Computed values

orthorhombic Na₂CBr (Immm)
functional: HSE06
calculated band gap: 4.84 eV

orthorhombic K₂TeSe₂ (Cmc2₁)
functional: G0W0 with spin-orbit coupling
calculated band gap: 1.55 eV

tetragonal BeGe₂P₂ (P4̄)
functional: r2SCAN+rVV10
calculated band gap: 1.14 eV

rhombohedral Mn₇Ni₂Mg₁₁Ge₁₀O₄₀ (R3̄m)
functional: r2SCANh
calculated band gap: 2.18 eV

rhombohedral GaSrO (R3̄m)
functional: r²SCAN
calculated band gap: 0.00 eV

cubic BiK₃Te₃ (P2₁3)
functional: HSE06
calculated band gap: 2.15 eV

monoclinic Al₂WAs₄ (Cm)
functional: r2SCAN+rVV10
calculated band gap: 0.00 eV

orthorhombic Ge₂MoN₄ (Imma)
functional: r²SCAN
calculated band gap: 0.00 eV

orthorhombic IrCuO₂ (Pmmm)
functional: r²SCAN
calculated band gap: 0.00 eV

rhombohedral WMgN₂ (R3m)
functional: r²SCAN
calculated band gap: 1.25 eV

orthorhombic Al₆CuPd₃Fe₂ (Immm)
functional: r²SCAN
calculated band gap: 0.00 eV

CuO (C2/c)
functional: r2SCAN+U
calculated band gap: 1.56 eV